Computed values

Formula & Space group & System & Method & Remark & Result \\
\hline
InAl$_{3}$As$_{4}$ & P$\bar{4}$3m & C$_{\mathrm{Al}}$, alloy with an ordered atomic arrangement & r2SCAN & - & unpaired electrons (charge +1) 0.0; unpaired electrons (charge 0) 1; unpaired electrons (charge -1) 0.0; unpaired electrons (charge -2) 1; local moment on the C atom (charge 0, in its PAW sphere) 0.14 μB; local moment on the C atom (charge -2, in its PAW sphere) 0.35 μB \\
luzonite Ga$_{3}$AlAs$_{4}$ & P$\bar{4}$3m & P$_{\mathrm{i}}$, alloy with an ordered atomic arrangement & r2SCAN & a lower state may be missing & unpaired electrons (charge +1) 0.0; unpaired electrons (charge 0) 1; unpaired electrons (charge -1) 0.0 \\
inverse spinel Zn$_{2}$SnO$_{4}$ & P4$_{1}$22 & Pd$_{\mathrm{i}}$ & r2SCAN & the spin is unsure; a lower state may be missing & unpaired electrons (charge +4) 0.0; unpaired electrons (charge +3) 1; unpaired electrons (charge +1) 1; unpaired electrons (charge 0) 0.0; local moment on the Pd atom (charge +3, in its PAW sphere) 0.63 μB; local moment on the Pd atom (charge +1, in its PAW sphere) 0.62 μB \\
InN & - & Pd$_{\mathrm{In}}$ & r2SCAN & the spin is unsure & unpaired electrons (charge +1) 2; unpaired electrons (charge 0) 3; local moment on the Pd atom (charge +1, in its PAW sphere) 0.85 μB; local moment on the Pd atom (charge 0, in its PAW sphere) 1.34 μB \\
InAlP$_{2}$ & P$\bar{4}$m2 & Zn$_{\mathrm{i}}$ & r2SCAN & a lower state may be missing; the spin is unsure & unpaired electrons (charge +2) 0.0; unpaired electrons (charge +1) 1; unpaired electrons (charge 0) 0.0; local moment on the Zn atom (charge +1, in its PAW sphere) 0.15 μB \\
Ga$_{3}$AlP$_{4}$ & P$\bar{4}$3m & Ge$_{\mathrm{P}}$, alloy with an ordered atomic arrangement & r2SCAN & the spin is unsure & unpaired electrons (charge +1) 2; unpaired electrons (charge 0) 1; unpaired electrons (charge -1) 0.0; local moment on the Ge atom (charge +1, in its PAW sphere) 0.40 μB; local moment on the Ge atom (charge 0, in its PAW sphere) 0.21 μB \\
GeAsSe & Pnna & Si$_{\mathrm{i}}$ & r2SCAN+rVV10 & the spin is unsure; a lower state may be missing & unpaired electrons (charge -1) 1; unpaired electrons (charge -2) 0.0 \\
YAG (Y3Al5O12) & Ia-3d & Co on Al's site, on the 16a site with 6 O neighbours at a mean 1.92 Å & r2SCAN & - & unpaired electrons (charge +1) 1; unpaired electrons (charge -1) 3; unpaired electrons (charge -2) 2; local moment on the Co atom (charge +1, in its PAW sphere) 0.95 μB; local moment on the Co atom (charge -1, in its PAW sphere) 2.69 μB; local moment on the Co atom (charge -2, in its PAW sphere) 2.00 μB \\
Al$_{4}$Sb$_{3}$As & P$\bar{4}$3m & W$_{\mathrm{Al}}$, alloy with an ordered atomic arrangement & r2SCAN+rVV10 & the spin is unsure & unpaired electrons (charge +1) 2; unpaired electrons (charge 0) 3; local moment on the W atom (charge +1, in its PAW sphere) 1.72 μB; local moment on the W atom (charge 0, in its PAW sphere) 2.26 μB \\
Dy$_{2}$O$_{3}$ & Ia$\bar{3}$ & C$_{\mathrm{O}}$ & r2SCAN & the spin is unsure & unpaired electrons (charge +6) 0.0 \\
MgAl$_{2}$O$_{4}$ spinel & Fd$\bar{3}$m & Sn$_{\mathrm{Mg}}$ & r2SCAN & - & unpaired electrons (charge +2) 0.0; unpaired electrons (charge +1) 1; unpaired electrons (charge 0) 0.0; local moment on the Sn atom (charge +1, in its PAW sphere) 0.27 μB \\
2H-MoTe$_{2}$ & P6$_{3}$/mmc & Pd$_{\mathrm{Mo}}$ & r2SCAN+rVV10 & the spin is unsure & unpaired electrons (charge +2) 0.0; unpaired electrons (charge +1) 1; local moment on the Pd atom (charge +1, in its PAW sphere) 0.04 μB \\
Zn$_{4}$SeS$_{3}$ & P$\bar{4}$3m & Au$_{\mathrm{Zn}}$, alloy with an ordered atomic arrangement & r2SCAN & the spin is unsure & unpaired electrons (charge 0) 1; unpaired electrons (charge -1) 0.0 \\
tetragonal HfO$_{2}$ & - & Rh$_{\mathrm{Hf}}$ & r2SCAN & the spin is unsure & unpaired electrons (charge -3) 0.0; local moment on the Rh atom (charge +4, in its PAW sphere) 1.52 μB; local moment on the Rh atom (charge +3, in its PAW sphere) 1.19 μB; local moment on the Rh atom (charge +1, in its PAW sphere) 1.21 μB; local moment on the Rh atom (charge 0, in its PAW sphere) 0.73 μB; local moment on the Rh atom (charge -2, in its PAW sphere) 2.43 μB \\
c-BP & - & Pt$_{\mathrm{B}}$ & r2SCAN & the spin is unsure & unpaired electrons (charge +2) 1; unpaired electrons (charge +1) 0.0; unpaired electrons (charge 0) 1; unpaired electrons (charge -1) 0.0; local moment on the Pt atom (charge +2, in its PAW sphere) 0.25 μB; local moment on the Pt atom (charge 0, in its PAW sphere) 0.26 μB \\
MgZn$_{7}$Se$_{8}$ & F$\bar{4}$3m & Ru$_{\mathrm{i}}$, alloy with an ordered atomic arrangement & r2SCAN & the spin is unsure; a lower state may be missing & unpaired electrons (charge +2) 0.0; unpaired electrons (charge +1) 1; unpaired electrons (charge 0) 2; local moment on the Ru atom (charge +1, in its PAW sphere) 0.87 μB; local moment on the Ru atom (charge 0, in its PAW sphere) 1.73 μB \\